{"compound": "Mg4PbP2As2", "space_group": "P4/mmm", "system": "Si_As defect (4-fold site), 1/8 substitution", "method": "r2SCAN+rVV10", "density of states within about 0.4 eV of the Fermi level [states/eV per atom]": 0.432}
{"compound": "BaSrIrGa", "space_group": "R3m", "method": "r²SCAN", "density of states within about 0.2 eV of the Fermi level [states/eV per atom]": 0.761, "mean Fermi velocity [10⁵ m/s]": 2.716}
{"compound": "Hf2Ir2Co2InAl", "space_group": "P-4m2", "system": "Zn_Co defect, 1/8 substitution", "method": "PBEsol+DMFT", "largest lasting moment of a d shell in the paramagnet [μB]": 0.824, "largest instantaneous moment of a d shell [μB]": 1.551}
{"compound": "Ir8Si3Ge", "space_group": "Pm", "method": "GGA-PBEsol", "formation energy [eV per atom]": -0.40}
{"compound": "ScGa2AlN4", "space_group": "Cmmm", "system": "Fe_Ga defect, 1/8 substitution", "method": "HSE06", "calculated widest gap near the Fermi level [eV]": 1.854, "calculated gap between filled and empty levels [eV]": 1.854, "net spin moment of the cell [μB]": 5, "largest spin moment on one atom [μB]": 4.020}
{"compound": "Ta5CN4", "space_group": "P-6m2", "method": "optB88-vdW", "density of states within about 0.4 eV of the Fermi level [states/eV per atom]": 0.319}
{"compound": "CoAu2CuSn4", "space_group": "P3m1", "method": "HSE06", "calculated band gap [eV]": 0.00}
{"compound": "Fe7Ir(100) slab", "space_group": "I4/mmm", "system": "10.1 Å thick layer", "method": "r²SCAN", "calculated band gap [eV]": 0.00}